Calculated properties

orthorhombic GeSi7 [Pmm2], sheared by +1.5% between the [100] and [010] axes
functional: LDA
harmonic mean of the directional hole effective masses: 0.213 m_0
elastic strain energy: 0.695 meV/atom
shear stress σ_s: 0.750 GPa

trigonal HgMgS2 [P3m1]
functional: PBEsol
harmonic mean of the directional hole effective masses: 0.300 m_0
G_H: 16.12 GPa
Young's modulus (Voigt–Reuss–Hill average): 44.29 GPa
C11: 82.80 GPa
C12: 51.69 GPa

NaZnF3 [Pnma], -3% biaxial strain in the (001) plane
functional: PBE
remark: doubtful
harmonic mean of the directional hole effective masses: 1.653 m_0

calcite-type gallium orthoborate, +3% (10-10) biaxial strain
functional: r2SCAN
remark: doubtful
harmonic mean of the directional hole effective masses: 1.585 m_0

Mo4STe7 [Pm]
functional: LDA
harmonic mean of the directional hole effective masses: 2.050 m_0

In4S2SeTe, sheet
functional: GLLB-SC
harmonic mean of the directional hole effective masses: 0.295 m_0

monoclinic O8Ti3Zr [P2/m], biaxially strained by +3% in the (100) plane, cell otherwise fixed
functional: PBEsol
harmonic mean of the directional hole effective masses: 2.248 m_0

monoclinic S3Sb4Se3 [Pm], under uniaxial strain of +1% in the [010] direction, other dimensions fixed
functional: LDA
harmonic mean of the directional hole effective masses: 0.939 m_0

tetragonal Ba2O6TiZr [P4/mmm], +3% uniaxial deformation along [110]
functional: optB88-vdW
harmonic mean of the directional hole effective masses: 1.293 m_0

tetragonal KLaO6Sn2 [P4/mmm], +1.5% (001) biaxial strain
functional: r²SCAN+D3(BJ)
remark: doubtful
harmonic mean of the directional hole effective masses: 1.957 m_0

orthorhombic HfO8Ti2Zr [C222], +3% uniaxial deformation along [010]
functional: r2SCAN
remark: doubtful
harmonic mean of the directional hole effective masses: 3.328 m_0

trigonal CCdSSi [P3m1]
functional: PBE+D3(BJ)
harmonic mean of the directional hole effective masses: 0.434 m_0

monoclinic CuGaO4Si [Cc], +1% (001) biaxial strain
functional: PBE
harmonic mean of the directional hole effective masses: 3.123 m_0
elastic strain energy: 1.094 meV/atom
half-trace of the in-plane stress tensor (compression negative): 1.466 GPa

orthorhombic diantimony triselenide [Pnma], under uniaxial strain of -4.5% in the [001] direction, other dimensions fixed
functional: PBE+D3(BJ)
harmonic mean of the directional hole effective masses: 0.333 m_0
elastic strain energy: 11.68 meV/atom
stress along the uniaxial loading direction (positive for tension): -3.262 GPa

dolomite-type B2CaO6Sn, P = 4 GPa
functional: AM05
remark: doubtful
harmonic mean of the directional hole effective masses: 2.646 m_0

monoclinic O5SnW [Pm], +2.25% (010) biaxial strain
functional: r2SCAN
harmonic mean of the directional hole effective masses: 1.987 m_0
half-trace of the in-plane stress tensor (compression negative): 6.126 GPa

monoclinic Al4As5Ga [Cm]
functional: mBJ
harmonic mean of the directional hole effective masses: 0.286 m_0

Ge3Si3N8 [P-6]
functional: r2SCAN
remark: doubtful
harmonic mean of the directional hole effective masses: 4.451 m_0

rhombohedral magnesium metasilicate [R32]
functional: PBEsol
harmonic mean of the directional hole effective masses: 2.683 m_0
G_H: 129.1 GPa
Young's modulus (Voigt–Reuss–Hill average): 323.0 GPa
C11: 378.3 GPa
C12: 150.0 GPa
measured: MgSiO3 (Ca-poor pyroxene): shear modulus = 76 GPa; MgSiO3 (phase not stated): Young's modulus = 90 GPa (ceramic)

baddeleyite (zirconium(IV) oxide), biaxially strained by +3% in the (001) plane, cell otherwise fixed
functional: BLYP
remark: doubtful
harmonic mean of the directional hole effective masses: 2.485 m_0

WSSe [P3m1]
functional: PBE+D3(BJ)
harmonic mean of the directional hole effective masses: 0.832 m_0

InGaSTe [Pmn21], +3% uniaxial strain along [100], other dimensions held
functional: revPBE+D3(BJ)
harmonic mean of the directional hole effective masses: 0.470 m_0

tetragonal HfO6Pb2Ti [P4mm]
functional: WC
harmonic mean of the directional hole effective masses: 0.522 m_0

rhombohedral Ge5N8Sn [R-3m], +2% uniaxial deformation along [1-100]
functional: PBE
harmonic mean of the directional hole effective masses: 0.831 m_0
elastic strain energy: 4.476 meV/atom
stress along the uniaxial loading direction (positive for tension): 6.723 GPa

Y2ScInN4 [R3m]
functional: PBE
harmonic mean of the directional hole effective masses: 0.439 m_0

Al6Se5S [Cm]
functional: PBE+D3(BJ)
harmonic mean of the directional hole effective masses: 0.449 m_0

monoclinic Al5As4Sb [Cm]
functional: PBE+D3
harmonic mean of the directional hole effective masses: 0.379 m_0

orthorhombic diarsenic pentaselenide [Fdd2]
functional: MS2
harmonic mean of the directional hole effective masses: 1.048 m_0

tetragonal BrClCs2I4Sn [I4mm], +3% (001) biaxial strain
functional: r2SCAN
remark: doubtful
harmonic mean of the directional hole effective masses: 0.964 m_0

monoclinic zinc hexafluorostannate [Pm], -1% (100) biaxial strain
functional: PBE+D3(BJ)
remark: doubtful
harmonic mean of the directional hole effective masses: 7.323 m_0

tetragonal InN4Sc2Y [P4mm]
functional: mBJ
harmonic mean of the directional hole effective masses: 0.477 m_0

cubic indium digermanate
functional: MS2
harmonic mean of the directional hole effective masses: 1.770 m_0